r²SCAN gives CaCo6Sb4 (P-6m2) a number of 3d electrons per cobalt atom in filled states of 8.0, a Co 3d-band center vs. EF (occupied states) of -2.00 eV, a number of 5s electrons per antimony atom in filled states of 1.6, a Sb 5s-band center vs. EF (occupied states) of -10.42 eV, a number of 5p electrons per antimony atom in filled states of 3.8 and a Sb 5p-band center vs. EF (occupied states) of -4.15 eV.
r²SCAN gives YGaSn2 (I4/mmm) a number of 5s electrons per tin atom in filled states of 1.4, a Sn 5s-band center vs. EF (occupied states) of -7.45 eV, a number of 5p electrons per tin atom in filled states of 2.5 and a Sn 5p-band center vs. EF (occupied states) of -3.36 eV.
r²SCAN+rVV10 predicts that K3La3HfTe8 (R-3m) has a number of 5s electrons per tellurium atom in filled states of 1.7, a tellurium 5s band centre (filled states only, valence band top at zero) of -9.91 eV, a number of 5p electrons per tellurium atom in filled states of 4.7 and a tellurium 5p band centre (filled states only, valence band top at zero) of -1.50 eV.
r²SCAN gives Mg3Zn2In2 (C2/m) a number of 3d electrons per zinc atom in filled states of 10, a Zn 3d-band center vs. EF (occupied states) of -7.70 eV, a number of 5s electrons per indium atom in filled states of 1.6, an In 5s-band center vs. EF (occupied states) of -5.48 eV, a number of 5p electrons per indium atom in filled states of 3.1 and an In 5p-band center vs. EF (occupied states) of -2.90 eV.
r²SCAN predicts that La2Pd4CuSi3 (P-4m2) has a number of 5d electrons per lanthanum atom in filled states of 2.1, a La 5d-band center vs. EF (occupied states) of -2.57 eV, a number of 4f electrons per lanthanum atom in filled states of 0.2, a La 4f-band center vs. EF (occupied states) of -2.11 eV, a number of 4d electrons per palladium atom in filled states of 9.2 and a Pd 4d-band center vs. EF (occupied states) of -3.76 eV.
r²SCAN predicts that MgRh6P4 (P-6m2) has a number of 4d electrons per rhodium atom in filled states of 8.2, a Rh 4d-band center vs. EF (occupied states) of -3.38 eV, a number of 3p electrons per phosphorus atom in filled states of 3.5 and a P 3p-band center vs. EF (occupied states) of -5.54 eV.
r²SCAN predicts that Hf3Zr3FeTe2 (P-62m) has a number of 5d electrons per hafnium atom in filled states of 3.1, a Hf 5d-band center vs. EF (occupied states) of -1.93 eV, a number of 4d electrons per zirconium atom in filled states of 3.3, a Zr 4d-band center vs. EF (occupied states) of -2.10 eV, a number of 3d electrons per iron atom in filled states of 6.8 and a Fe 3d-band center vs. EF (occupied states) of -2.18 eV.
r²SCAN predicts that Ta6MnGa2 (P-62m) has a number of 5d electrons per tantalum atom in filled states of 4.0, a Ta 5d-band center vs. EF (occupied states) of -2.17 eV, a number of 3d electrons per manganese atom in filled states of 5.9, a Mn 3d-band center vs. EF (occupied states) of -2.05 eV, a number of 4s electrons per gallium atom in filled states of 1.1 and a Ga 4s-band center vs. EF (occupied states) of -7.28 eV.
r²SCAN gives YPt2Sn2 (P4/nmm) a number of 4d electrons per yttrium atom in filled states of 2.0, an Y 4d-band center vs. EF (occupied states) of -2.37 eV, a number of 5d electrons per platinum atom in filled states of 9.1, a Pt 5d-band center vs. EF (occupied states) of -3.72 eV, a number of 5s electrons per tin atom in filled states of 1.4 and a Sn 5s-band center vs. EF (occupied states) of -8.30 eV.
r²SCAN gives Mg3IrPt2In3 (P-62m) a number of 5d electrons per iridium atom in filled states of 8.3, an Ir 5d-band center vs. EF (occupied states) of -2.57 eV, a number of 5d electrons per platinum atom in filled states of 9.3, a Pt 5d-band center vs. EF (occupied states) of -3.11 eV, a number of 5s electrons per indium atom in filled states of 1.3 and an In 5s-band center vs. EF (occupied states) of -6.11 eV.
r²SCAN gives Nb4BTe5 (C2/m) a number of 4d electrons per niobium atom in filled states of 4.2, a Nb 4d-band center vs. EF (occupied states) of -2.73 eV, a number of 2p electrons per boron atom in filled states of 2.5, a B 2p-band center vs. EF (occupied states) of -3.15 eV, a number of 5s electrons per tellurium atom in filled states of 1.8 and a Te 5s-band center vs. EF (occupied states) of -11.51 eV.
r²SCAN gives TaNbCrMn (P4mm) a number of 3d electrons per manganese atom in filled states of 5.9 and a Mn 3d-band center vs. EF (occupied states) of -1.71 eV.
r²SCAN gives La4AgZn3 (P4/mmm) a number of 3d electrons per zinc atom in filled states of 9.9 and a Zn 3d-band center vs. EF (occupied states) of -7.15 eV.
r²SCAN+rVV10 gives C10H8Br2HgN2S2 (C2/c) a number of 2p electrons per nitrogen atom in filled states of 3.6, a nitrogen 2p band centre (filled states only, valence band top at zero) of -4.04 eV, a number of 1s electrons per hydrogen atom in filled states of 0.7, a hydrogen 1s band centre (filled states only, valence band top at zero) of -5.78 eV, a number of 5d electrons per mercury atom in filled states of 9.9 and a mercury 5d band centre (filled states only, valence band top at zero) of -5.22 eV.
r²SCAN+rVV10 gives RaTe2 (C2/c) a number of 5s electrons per tellurium atom in filled states of 1.9, a tellurium 5s band centre (filled states only, valence band top at zero) of -10.30 eV, a number of 5p electrons per tellurium atom in filled states of 4.8 and a tellurium 5p band centre (filled states only, valence band top at zero) of -1.73 eV.
r²SCAN predicts that Sr4Zn3Si (Pmm2) has a number of 3d electrons per zinc atom in filled states of 10, a Zn 3d-band center vs. EF (occupied states) of -7.30 eV, a number of 3p electrons per silicon atom in filled states of 4.3 and a Si 3p-band center vs. EF (occupied states) of -1.56 eV.
r²SCAN+U predicts that starovaite (KCu5V3O13) has a number of 3p electrons per potassium atom in filled states of 6.0, a potassium 3p band centre (filled states only, valence band top at zero) of -11.36 eV, a number of 3d electrons per copper atom in filled states of 9.2, a copper 3d band centre (filled states only, valence band top at zero) of -3.31 eV, a number of 3d electrons per vanadium atom in filled states of 2.9 and a vanadium 3d band centre (filled states only, valence band top at zero) of -3.42 eV.
r²SCAN predicts that ScAsS (P4/nmm) has a number of 3d electrons per scandium atom in filled states of 1.7, a number of 4s electrons per arsenic atom in filled states of 1.7, an As 4s-band center vs. EF (occupied states) of -10.98 eV, a number of 4p electrons per arsenic atom in filled states of 3.5, a number of 3p electrons per sulfur atom in filled states of 4.8 and a S 3p-band center vs. EF (occupied states) of -3.36 eV.
r²SCAN predicts that Ir2CuGa (Fm-3m) has a number of 5d electrons per iridium atom in filled states of 8.1, an Ir 5d-band center vs. EF (occupied states) of -2.74 eV, a number of 3d electrons per copper atom in filled states of 9.6, a Cu 3d-band center vs. EF (occupied states) of -2.73 eV, a number of 4s electrons per gallium atom in filled states of 1.2 and a Ga 4s-band center vs. EF (occupied states) of -7.68 eV.
r²SCAN gives HoPdGa2 (Cmcm) a number of 5d electrons per holmium atom in filled states of 2.1, a Ho 5d-band center vs. EF (occupied states) of -2.60 eV, a number of 4d electrons per palladium atom in filled states of 9.2, a Pd 4d-band center vs. EF (occupied states) of -3.56 eV, a number of 4s electrons per gallium atom in filled states of 1.1 and a Ga 4s-band center vs. EF (occupied states) of -6.74 eV.
r²SCAN gives CrAu14Zn (Amm2) a number of 3d electrons per chromium atom in filled states of 5.0, a Cr 3d-band center vs. EF (occupied states) of -1.66 eV, a number of 5d electrons per gold atom in filled states of 9.8, an Au 5d-band center vs. EF (occupied states) of -4.41 eV, a number of 3d electrons per zinc atom in filled states of 10 and a Zn 3d-band center vs. EF (occupied states) of -7.71 eV.
r²SCAN gives HfZrSi4 (Amm2) a number of 5d electrons per hafnium atom in filled states of 3.4, a Hf 5d-band center vs. EF (occupied states) of -3.45 eV, a number of 4d electrons per zirconium atom in filled states of 3.4, a Zr 4d-band center vs. EF (occupied states) of -3.16 eV, a number of 3p electrons per silicon atom in filled states of 2.8 and a Si 3p-band center vs. EF (occupied states) of -4.26 eV.
r²SCAN+rVV10 gives Nd(NO3)3·6H2O (P-1) a number of 2p electrons per oxygen atom in filled states of 4.7 and an oxygen 2p band centre (filled states only, valence band top at zero) of -3.20 eV.
r²SCAN gives Ca2RuPdSn4 (Amm2) a number of 4d electrons per ruthenium atom in filled states of 7.7, a Ru 4d-band center vs. EF (occupied states) of -1.86 eV, a number of 4d electrons per palladium atom in filled states of 9.4, a Pd 4d-band center vs. EF (occupied states) of -3.64 eV, a number of 5s electrons per tin atom in filled states of 1.5 and a Sn 5s-band center vs. EF (occupied states) of -7.62 eV.
r²SCAN gives La2SbS5Br (Pnma) a number of 3p electrons per sulfur atom in filled states of 4.6, a sulfur 3p band centre (filled states only, valence band top at zero) of -2.18 eV, a number of 4p electrons per bromine atom in filled states of 5.4 and a bromine 4p band centre (filled states only, valence band top at zero) of -2.19 eV.
r²SCAN+rVV10 predicts that Cs2AcNpSe4 (P2/m) has a number of 5p electrons per cesium atom in filled states of 6.0, a cesium 5p band centre (filled states only, valence band top at zero) of -9.37 eV, a number of 6d electrons per actinium atom in filled states of 1.8, a number of 5f electrons per actinium atom in filled states of 0.4, an actinium 5f band centre (filled states only, valence band top at zero) of -2.35 eV and a number of 6d electrons per neptunium atom in filled states of 1.8.
r²SCAN+rVV10 gives BiSnSe3 (P2_1/m) a number of 4p electrons per selenium atom in filled states of 4.5 and a Se 4p-band center vs. EF (occupied states) of -3.04 eV.
r²SCAN predicts that NaH3Se2O6 (P2_1/c) has a number of 1s electrons per hydrogen atom in filled states of 0.4, a hydrogen 1s band centre (filled states only, valence band top at zero) of -6.85 eV, a number of 4p electrons per selenium atom in filled states of 2.2, a selenium 4p band centre (filled states only, valence band top at zero) of -4.58 eV, a number of 2p electrons per oxygen atom in filled states of 4.9 and an oxygen 2p band centre (filled states only, valence band top at zero) of -2.70 eV.
r²SCAN gives Ti4GaSi (P4/mcc) a number of 3d electrons per titanium atom in filled states of 2.9, a Ti 3d-band center vs. EF (occupied states) of -1.03 eV, a number of 4s electrons per gallium atom in filled states of 1.1, a Ga 4s-band center vs. EF (occupied states) of -6.70 eV, a number of 4p electrons per gallium atom in filled states of 2.7 and a Ga 4p-band center vs. EF (occupied states) of -2.50 eV.
r²SCAN gives Nb6PtC4 (Cmcm) a number of 4d electrons per niobium atom in filled states of 4.0, a Nb 4d-band center vs. EF (occupied states) of -3.68 eV, a number of 5d electrons per platinum atom in filled states of 8.8, a Pt 5d-band center vs. EF (occupied states) of -4.29 eV, a number of 2p electrons per carbon atom in filled states of 3.2 and a C 2p-band center vs. EF (occupied states) of -4.50 eV.
r²SCAN gives YRh3 (R-3m) a number of 4d electrons per yttrium atom in filled states of 1.9, an Y 4d-band center vs. EF (occupied states) of -2.43 eV, a number of 4d electrons per rhodium atom in filled states of 8.2 and a Rh 4d-band center vs. EF (occupied states) of -2.58 eV.
r²SCAN gives Ag5As (Amm2) a number of 4d electrons per silver atom in filled states of 9.9, an Ag 4d-band center vs. EF (occupied states) of -4.81 eV, a number of 4s electrons per arsenic atom in filled states of 1.9, an As 4s-band center vs. EF (occupied states) of -10.66 eV, a number of 4p electrons per arsenic atom in filled states of 3.7 and an As 4p-band center vs. EF (occupied states) of -3.58 eV.